DFT results

* TaMoSe4 (space group P-6m2), Sb substituting for Ta, 1 in 4: rev-vdW-DF2 substitution energy 3.71 eV